Simulation summary

clean anatase TiO2(101) surface, surface O atom (bonded to 2 Ti, and to O of the adsorbate; 0.1 Å above the adsorbate-free surface's top heavy atom) beside adsorbed atomic O, at a coverage of 0.86/nm²
functional: PBEsol ΔSCF on r2SCAN+rVV10 geometries
core-level O 1s binding energy (from the vacuum level of the adsorbate-free surface, calibrated to one measured line): 538.20 eV
core-level O 1s binding-energy shift (relative to the substrate's own line): 2.53 eV

Si3H8 on NiSi(111) with mixed Ni/Si termination and an iPr-dad precoverage of 0.6 per nm², 1.54 nm² cell, iPr-dad: 1,4-diisopropyl-1,4-diazabutadiene
functional: rev-vdW-DF2
remark: an adsorbed state may be short-lived
net Bader charge on the adsorbate: -0.08 e
work function change on adsorption: 0.11 eV
highest harmonic wavenumber of the adsorbate: 2143 cm-1